First-principles data

compound	space group	theory	result
LaYCo4B4	P4/mmm, no. 123	r2SCAN meta-GGA	intensity reflection coefficient at 450 nm 40 %; intensity reflection coefficient at 550 nm 48 %; intensity reflection coefficient at 633 nm 51 %; intensity reflection coefficient at 650 nm 52 %
Ag2Sn3Br8	C2/m	r2SCAN+rVV10	average atomic basin volume of silver from Bader analysis 22.3 Å^3; average atomic basin volume of tin from Bader analysis 23.7 Å^3; average atomic basin volume of bromine from Bader analysis 36.8 Å^3
SrHBr	P4/nmm	r2SCAN shifted to the HSE06 gap	n_∞ 1.89; high-frequency dielectric constant 3.57; index of refraction n for 589 nm light 1.93; long-wavelength Δn 0.000; birefringence Δn at 589 nm 0.004; Abbe number 30
YTeS	Immm, no. 71	r2SCAN+rVV10	unscreened Drude plasma energy 4.34 eV; unscreened plasma energy (minimum over polarisation directions) 0.22 eV; lowest plasmon energy 2.63 eV; interband absorption onset energy 0.94 eV; photon-energy span of the clear window above the plasmon 0.00 eV; total solar absorptance of an opaque surface 59 %
RbYIn2Cl6	R3, no. 146	r2SCAN+rVV10	formation enthalpy -1.93 eV/atom
MgAg6Zn	P-6m2	r2SCAN meta-GGA	real permittivity ε′ at 633 nm -22; ε_2 at 633 nm 4.3
La2Pt4GeP3	P-4m2, no. 115	r2SCAN meta-GGA	average La Bader charge 1.66 e; average Pt Bader charge -0.74 e; average Ge Bader charge 0.35 e; average P Bader charge -0.24 e
C6H6AgNO4	P21/c	r2SCAN+rVV10 shifted to the HSE06 gap	n_∞ 1.88; high-frequency dielectric constant 3.52; index of refraction n for 589 nm light 1.95; long-wavelength Δn 0.476; birefringence Δn at 589 nm 0.562; Abbe number 15